Task: estimate the HSE06 result for Cu2PdK2Cl8 in C2/m (remark: doubtful: it includes the strain energy of another functional's geometry).
Answer: formation energy per atom -1.11 eV per atom

Q: What does PBEsol give for ordered Sc0.5Al0.5N in C2/m?
A: The mean bond length between the Sc site and its 6 nearest neighbours is 2.181 angstrom.

Q: What does GW (G0W0 from HSE06) give for TiNBr in R-3m (+1.5% biaxial strain in the (0001) plane)?
A: The computed Eg (direct) is 2.611 eV.

Q: What does LDA (VWN) give for wurtzite GeC (-2.25% biaxial strain in the (0001) plane)?
A: The computed energy band gap is 2.15 eV.